DFT-r2SCAN predicts that an In atom (bonded to 6 O; 3.67 Å from the defect) at an O vacancy (charge +2; the missing O was bonded to 4 In; nearest metals In at 2.0 Å, In at 2.2 Å, In at 2.3 Å, In at 2.3 Å and Ga at 3.4 Å) in amorphous In-Ga-Zn oxide (In:Ga:Zn = 10:1:1) (remark: such values missed their lab check, which had only other elements; a learned potential made the glass) has a ¹¹⁵In C_Q of 150 MHz and a quadrupolar asymmetry parameter η<sub>Q</sub> of 0.57.
LAK on r2SCAN geometries gives an In atom (bonded to 5 O; 2.25 Å from the defect) at an O vacancy (charge +2; the missing O was bonded to 3 In and 1 Zn; nearest metals Zn at 2.0 Å, In at 2.2 Å, In at 2.6 Å, Zn at 2.8 Å and In at 3.2 Å) in amorphous InGaZnO_x (In/Ga/Zn molar ratio 2/1/2) (remark: such values missed their lab check, which had only other elements; a learned potential made the glass) a ¹¹⁵In C_Q of 213 MHz.
DFT-r2SCAN gives an In atom (bonded to 6 O; 3.92 Å from the defect) at an O vacancy holding one H (charge -1; as H on metal; the missing O was bonded to 2 In and 1 Ga; nearest metals In at 1.6 Å, Ga at 1.8 Å, In at 2.5 Å, Ga at 3.1 Å and Ga at 3.3 Å) in amorphous oxide of In and Ga in the atomic ratio 1:2 (remark: such values missed their lab check, which had only other elements; a learned potential made the glass; metals trap two of the electrons, and in HSE06 such forms are almost never as stable as charge +1) a ¹¹⁵In C_Q of -157 MHz and a quadrupolar asymmetry parameter η<sub>Q</sub> of 0.75.
HSE06 on r2SCAN geometries predicts that an In atom (bonded to 6 O; 3.26 Å from the defect) at an O vacancy with two H 2.1 and 4.1 Å away (charge +2; as one H on metal and a hydroxyl; the missing O was bonded to 1 In and 2 Ga; the metals nearest to the vacant site are Ga at 2.4 Å, In at 2.5 Å, Ga at 2.6 Å, In at 3.2 Å and In at 3.3 Å) in amorphous In-Ga-Zn oxide (In:Ga:Zn = 3:2:1) (remark: such values missed their lab check, which had only other elements; a learned potential made the glass) has a ¹¹⁵In C_Q of 159 MHz.
DFT-r2SCAN predicts that an In atom (bonded to 6 O; 2.55 Å from the defect) at interstitial H (charge +1; as a hydroxyl; nearest metals In at 2.5 Å, Zn at 2.5 Å, In at 2.6 Å, In at 2.8 Å and In at 3.0 Å) in amorphous InGaZnO_x (In/Ga/Zn molar ratio 4/1/1) (remark: such values missed their lab check, which had only other elements; a learned potential made the glass) has a ¹¹⁵In C_Q of -299 MHz and a quadrupolar asymmetry parameter η<sub>Q</sub> of 0.61.
LAK on r2SCAN geometries predicts that an In atom (bonded to 5 O and 1 H; to 5 O without the defect; 1.82 Å from the defect) at interstitial H (charge -1; as H on metal; nearest metals Zn at 1.7 Å, In at 1.8 Å, Ga at 2.8 Å, Ga at 2.9 Å and Ga at 3.4 Å) in amorphous InGaZnO_x (In/Ga/Zn molar ratio 1/4/1) (remark: such values missed their lab check, which had only other elements; a learned potential made the glass; usually not the lowest form at this charge) has a ¹¹⁵In C_Q of -144 MHz.
LAK on r2SCAN geometries predicts that an In atom (bonded to 5 O and 1 H; to 5 O without the defect; 2.02 Å from the defect) at interstitial H (charge -1; as H on metal; nearest metals In at 1.8 Å, In at 2.0 Å, Ga at 3.1 Å, Ga at 3.5 Å and Ga at 3.7 Å) in amorphous oxide of In and Ga in the atomic ratio 1:1 (remark: such values missed their lab check, which had only other elements; a learned potential made the glass; usually not the lowest form at this charge) has a ¹¹⁵In C_Q of 220 MHz.
LAK on r2SCAN geometries predicts that an In atom (bonded to 5 O; to 4 O without the defect; 2.71 Å from the defect) at interstitial H (charge -1; as a hydroxyl; nearest metals In at 2.4 Å, In at 2.5 Å, Zn at 2.6 Å, In at 2.7 Å and In at 2.8 Å) in amorphous oxide of In and Zn in the atomic ratio 2:1 (remark: such values missed their lab check, which had only other elements; a learned potential made the glass; it may ionize in a larger cell; metals trap two of the electrons, and in HSE06 such forms are almost never as stable as charge +1; includes a lasting rearrangement of the glass) has a ¹¹⁵In C_Q of 194 MHz.